When LuN3O2P2 [Pnma] is calculated with r2SCAN, the net moment is 0.00 μB per atom.
We ran PBEsol on CuMgP [P-62m] and found that its net moment is 0.00 μB per atom.